First-principles data

Q: What does r2SCAN meta-GGA give for Sn on Ni's site in NiSi (Pnma) (remark: not checked against measurements)?
A: The defect formation energy of dissolved Sn, chemical potentials fixed by bulk Sn and bulk Ni is 4.48 eV.

Q: What does HSE06 on r2SCAN geometries give for an extra Cu atom in amorphous Ga2O3 (charge +2, Fermi level at mid-gap, mean over cells' lowest sites) (remark: not checked against measurements; a learned potential made the glass; the glass settled further in some cells)?
A: The solution energy referenced to the isolated Cu atom is -4.52 eV.

Task: estimate the PBE0-D3(BJ) on r2SCAN+rVV10 geometries result for one H2O molecule in amorphous SiOₓ with x = 1.75 (modelled as Si40O70) (at one cell's lowest site, centred 2.82 Å from the nearest atom of the undisturbed glass, closest contact H to O 2.11 Å) (remark: not checked against measurements; the glass is a bond-switching model).
Answer: solution energy (relative to the free gas, negative if bound) -0.53 eV

Q: What does optB86b-vdW on r2SCAN geometries give for aluminum substituting for cobalt in cobalt disilicide (CoSi₂) (Fm-3m) (remark: not checked against measurements)?
A: The defect formation energy of dissolved Al, chemical potentials fixed by bulk Al and bulk Co is 2.37 eV.

Q: What does PBEsol on r2SCAN geometries give for an added Ge atom in a-TaN (relaxed from the largest voids, mean over sites) (remark: not checked against measurements; a learned potential made the glass; the glass settled further at some sites)?
A: The E_sol vs. bulk Ge is 0.91 eV.

Task: estimate the PBEsol on rescaled r2SCAN geometries result for an interstitial helium atom in iridium (Ir) (Fm-3m) (most stable site, He taken from He gas) (remark: not checked against measurements).
Answer: solution energy E_sol excluding zero-point energy 6.53 eV and ΔE_sol (with r2SCAN ZPE correction) 6.64 eV

Q: What does rev-vdW-DF2 on r2SCAN+rVV10 geometries give for one Xe atom in P-doped amorphous SiO2 (PSG) with eight Si atoms for every P atom (simulation cell Si₃₂P₄O₇₄) (at one cell's lowest site, centred 3 Å from the nearest atom of the undisturbed glass, closest contact Xe to O 3.21 Å) (remark: not checked against measurements; the glass is a bond-switching model)?
A: The solution energy (relative to the free gas, negative if bound) is -0.11 eV.

Task: estimate the DD-PBE0 on r2SCAN geometries result for an extra Tl atom in OSG (SiCOH) in which one quarter of the bridges are CH₂ (charge +1, Fermi level at mid-gap, mean over cells' lowest sites) (remark: not checked against measurements; the glass is a bond-switching model).
Answer: solution energy referenced to the isolated Tl atom -1.56 eV

Task: estimate the PBEsol on r2SCAN geometries result for an added Ta atom in a-TaC (relaxed from the largest voids, mean over sites) (remark: not checked against measurements; a learned potential made the glass; the glass settled further at some sites).
Answer: E_sol vs. bulk Ta -1.38 eV

Q: What does PBEsol on rescaled r2SCAN geometries give for an interstitial hydrogen atom in trinickel silicide (Ni₃Si) (Pm-3m) (most stable site, H next to 6 Ni, H taken from H2 gas) (remark: not checked against measurements)?
A: The solution energy E_sol excluding zero-point energy is -0.32 eV and the ΔE_sol (with r2SCAN ZPE correction) is -0.26 eV.

Task: estimate the RPBE on r2SCAN geometries result for aluminum substituting for hafnium in hafnium mononitride (HfN) (Fm-3m) (rich limits set by the pure elements or spontaneous vacancies, ignoring other compounds) (remark: not checked against measurements).
Answer: heat of solution of bulk aluminum at the Hf-rich limit 1.62 eV and heat of solution of bulk aluminum at the N-rich limit 0.85 eV

Task: estimate the r2SCAN meta-GGA result for the bound vacancy–sulfur pair in metallic rhodium (Rh) (Fm-3m) (S next to 8 Rh, including the vacancy's formation, S taken from H2S with release of H2) (remark: not checked against measurements).
Answer: solution energy E_sol excluding zero-point energy 1.19 eV and ZPE-corrected solution energy 1.09 eV

Task: estimate the DD-PBE0 on r2SCAN geometries result for normal-density amorphous SiO₂ prepared by bond switching with a single Na interstitial (charge +1, Fermi level at mid-gap, mean over cells' lowest sites) (remark: not checked against measurements; the glass is a bond-switching model).
Answer: solution energy referenced to the isolated Na atom -3.40 eV

Q: What does PBE0-D3(BJ) on r2SCAN+rVV10 geometries give for one He atom in carbon-doped oxide (SiCOH) with two CH3 for every three Si (amorphous Si₂₇C₁₈O₄₅H₅₄ model) (at one cell's lowest site, centred 2.76 Å from the nearest atom of the undisturbed glass, closest contact He to H 2.78 Å) (remark: not checked against measurements; the glass is a bond-switching model)?
A: The solution energy (relative to the free gas, negative if bound) is -0.04 eV.

Q: What does PBEsol on r2SCAN geometries give for ruthenium substituting for molybdenum in moly disilicide (MoSi₂) (I4/mmm) (remark: not checked against measurements; may not be converged with the cell's size)?
A: The defect formation energy of dissolved Ru, chemical potentials fixed by bulk Ru and bulk Mo is 0.55 eV.

Task: estimate the PBEsol on r2SCAN geometries result for an added Hf atom in a-Ta₂N (relaxed from the largest voids, mean over sites) (remark: not checked against measurements; a learned potential made the glass; the glass settled further at some sites).
Answer: E_sol vs. bulk Hf -0.75 eV